First-principles data

| Crystal | Symmetry | Case | Method | Result |
|---|---|---|---|---|
| Br6Li2RbSb | R-3, rhombohedral | Sn_Sb center, 1 in 4 | DFT (r2SCAN) | unit cell dimension a 6.932 Å; unit cell dimension c 24.88 Å; average nearest-neighbor distance at the 6-coordinate dopant site 2.786 Å; volumetric strain based on volume per atom -0.291 % |
| SrRhGa | P4/nmm, no. 129 | (101) facet, 7.5-Å-thick slab | DFT (r2SCAN) | surface energy σ 1.01 J m-2 |
| MgAl$_{2}$O$_{4}$ | Cmcm, no. 63 | niobium at the magnesium position, 1 in every 10 substituted | hybrid DFT (HSE06) | unit cell dimension a 2.784 Å; unit-cell parameter b 9.206 Å; unit cell dimension c 9.377 Å; average nearest-neighbor distance at the 6-coordinate dopant site 2.228 Å; volumetric strain based on volume per atom 1.146 % |
| Sc$_{4}$Ir$_{3}$Ag | R-3m, no. 166 | (11-20) facet, 11.4-Å-thick slab | DFT (r2SCAN) | average nearest-neighbor distance ⟨d$_{NN}$⟩ 2.718 Å; z$_{max}$ − z$_{min}$ of the slab's atomic positions 9.413 Å; smallest interatomic separation 2.571 Å |